Bi4La2Ca3 (P-3m1) was studied in r2SCAN meta-GGA, where its crystal density equals 5.83 g/cm3, its ΔE vs. competing phases equals 158 meV per atom and its E_coh equals 3.60 eV/atom.
NiKF4 (P4/mmm) was studied in r2SCAN+U, where its crystal density equals 3.37 g/cm3 and its DOS(EF) equals 0.09 per eV per atom.
Within r2SCAN meta-GGA, Ir2NiW (Pmma) is found to have a crystal density of 19.16 g/cm3, an E_coh of 6.97 eV/atom and a DOS(EF) of 0.46 per eV per atom.
Pt4La3 (I-43d) was studied in DFT (PBE), where its crystal density equals 11.52 g/cm3, its ΔE vs. competing phases equals 56 meV per atom, its E_coh equals 6.05 eV/atom and its DOS(EF) equals 0.51 per eV per atom.
AuBaTeF (Cmme) was studied in r2SCAN+rVV10, where its crystal density equals 7.73 g/cm3 and its E_coh equals 4.49 eV/atom.
Mn2Bi2Tl3Cl13 (P1) was studied in r2SCAN meta-GGA, where its crystal density equals 3.96 g/cm3, its ΔE vs. competing phases equals 32 meV per atom and its E_coh equals 3.01 eV/atom.
In experiments on BaCsBr3 (phase not stated), the density is 3.8 g/cm³ (single crystal, Eu-doped). BaCsBr3 (R3c) was studied in r2SCAN+rVV10, where its crystal density equals 3.73 g/cm3, its ΔE vs. competing phases equals 85 meV per atom and its E_coh equals 3.77 eV/atom.
Within r2SCAN+rVV10, Be2KF5 (C2/c) is found to have a crystal density of 2.54 g/cm3 and an E_coh of 5.10 eV/atom.